{"compound": "AuEu", "space_group": "Cmcm", "system": "-1.6% biaxial strain in the (001) plane", "method": "PBEsol", "longest Au–neighbour distance in the first coordination sphere [angstrom]": 3.128, "strain perpendicular to the (001) plane [%]": 1.857}
{"compound": "wurtzite TeZn", "system": "-1.5% biaxial strain in the (11-20) plane", "method": "PBEsol+D3", "harmonic mean of the directional hole effective masses [m₀]": 0.223, "E(ε) − E(0) [meV atom⁻¹]": 3.435, "mean in-plane stress σ∥ (positive = tensile) [GPa]": -1.287, "experiment": "unstrained TeZn (phase not stated): hole mass 0.6 m_e (directional geometric average mass)"}
{"compound": "AlLa2LuO6", "space_group": "Pm", "system": "+1% uniaxial strain along [001]", "method": "PBEsol", "longest O–neighbour distance in the first coordination sphere [angstrom]": 2.457, "⟨ε⊥⟩ [%]": -0.314}
{"compound": "C6H2F4", "space_group": "P2_1/c", "method": "PET-OMat-S+D3(BJ) (machine-learned potential)", "remark": "doubtful: it relaxed to a cell whose proportions differ from the given one's by over 8%; without LO-TO splitting", "maximum zone-center phonon frequency (no LO-TO splitting) [cm⁻¹]": 3198}
{"compound": "Al5Cu2Ta", "space_group": "I4/mmm", "system": "at 6 GPa", "method": "PBEsol", "K0 [GPa]": 155}
{"compound": "Cr2Se2Te2Ti", "space_group": "Cm", "method": "PBEsol", "a [angstrom]": 13.61, "lattice parameter b [angstrom]": 3.704, "unit cell dimension c [angstrom]": 6.652, "density ρ [g/cm³]": 6.395, "average distance from each atom to its closest neighbor [angstrom]": 2.565, "β (conventional cell) [degrees]": 119.0}
{"compound": "AgCu2F4", "space_group": "P-42m", "system": "at 1 GPa", "method": "r2SCAN", "reflectance (589 nm) [%]": 3.369, "index of refraction n for 589 nm light": 1.381, "extinction coefficient k at 589 nm": 0.218, "index of refraction n for 193 nm light": 1.564, "extinction coefficient k at 193 nm": 0.285}
{"compound": "Cs2F6Re", "space_group": "P-3m1", "method": "HSE06", "largest local magnetic moment (spin contribution) [Bohr magnetons]": 1.554}
{"compound": "Au4SnSr", "space_group": "F-43m", "method": "HSE06", "remark": "doubtful: it includes the strain energy of another functional's geometry", "formation energy from the elements [eV per atom]": -0.40}
{"compound": "Al3Mo4Nb", "space_group": "P4/mmm", "system": "-1.5% biaxial strain in the (100) plane", "method": "PET-OMat-S (machine-learned potential)", "average volume per atom [Å3/atom]": 15.6}
{"compound": "CoFe3Mn", "space_group": "I4mm", "method": "r2SCAN", "remark": "doubtful: the run may have ended in a false, metastable or unconverged electronic or spin state", "unit cell dimension c [angstrom]": 14.37, "density ρ [g/cm³]": 8.178, "average distance from each atom to its closest neighbor [angstrom]": 2.443}
{"compound": "HgK2SSe3Si", "space_group": "Cm", "method": "PBEsol", "conduction-band effective mass [m₀]": 0.20}
{"compound": "As4IrRh3Ti4", "space_group": "P-43m", "method": "LDA", "theoretical band gap [eV]": 0.81}
{"compound": "BiPdSbSn", "space_group": "Pm", "system": "on the lattice of NiSnBiSb", "method": "r2SCAN", "DOS within ~0.2 eV of EF [states/eV per atom]": 0.433}
{"compound": "Al4As5Ga", "space_group": "I-4", "method": "MGGAC", "remark": "doubtful", "conduction-band effective mass [m₀]": 0.33}
{"compound": "α-CO", "space_group": "P2_13", "method": "HSE06+D3", "theoretical band gap [eV]": 8.05}
{"compound": "TaTi", "space_group": "P4/nmm", "system": "+1.5% biaxial strain in the (100) plane", "method": "SCAN", "average volume per atom [Å3/atom]": 17.5}
{"compound": "Al2BGa2P5", "space_group": "R3m", "system": "R3m order with 0% unlike pairs", "method": "PBEsol", "average volume per atom [Å3/atom]": 18.5}
{"compound": "Ba2FeNbO6", "space_group": "Fm-3m", "method": "LDA", "largest local magnetic moment (spin contribution) [Bohr magnetons]": 3.752}
{"compound": "Ti6RuRh", "space_group": "I4/mmm", "method": "PBEsol", "elastic stiffness coefficient c33 [GPa]": 209.0, "elastic stiffness coefficient c44 [GPa]": 80.27, "ν_VRH": 0.304, "polycrystalline P-wave velocity [km s⁻¹]": 6.098, "polycrystalline shear wave velocity [km s⁻¹]": 3.236, "elastic Debye temperature θD [K]": 433.6}
{"compound": "Al3Co3Ni2Ti2", "space_group": "P4mm", "system": "+4.5% uniaxial strain along [100], other dimensions held", "method": "r2SCAN", "theoretical band gap [eV]": 0.00}
{"compound": "GeLa6S2Te3", "space_group": "C2/m", "system": "+2.4% uniaxial strain along [010], other dimensions held", "method": "HSE12s+SOC", "theoretical band gap [eV]": 0.00}
{"compound": "Al2FeMgRh4", "space_group": "P4/mmm", "method": "N12", "magnetization M [μB per atom]": 0.54}
{"compound": "Nb3Zn2", "space_group": "I4/mmm", "system": "on the lattice of Nb3Au2", "method": "r²SCAN+SOC", "theoretical band gap [eV]": 0.00}